{"compound": "HfO₂", "space_group": "Pca2₁, no. 29", "system": "pair made of a Zr-for-Hf substitution and a Sc-for-Hf substitution (ZrHf–ScHf), charge 0, spin 1/2, about C1 symmetry, nucleus: O with 1 Sc at 2.16 Å and 2 Hf at 2.24 to 2.25 Å, with the most spin", "method": "r²SCAN on HSE06 geometries", "remark": "the electron may be partly the host's own", "¹⁷O quadrupole coupling constant [MHz]": -12.0, "atomic spin population (Voronoi partitioning) [electrons]": 0.720}
{"compound": "sapphire (Al₂O₃)", "system": "pair made of a Zr-for-Al substitution and a Ca-for-Al substitution (ZrAl–CaAl), charge +2, spin 1, about C1 symmetry, nucleus: O with 4 Al at 1.87 to 2.19 Å and 1 O at 2.14 Å, with the most spin, mean of 2 alike", "method": "r²SCAN on HSE06 geometries", "¹⁷O quadrupole coupling constant [MHz]": -7.39, "atomic spin population (Voronoi partitioning) [electrons]": 0.447}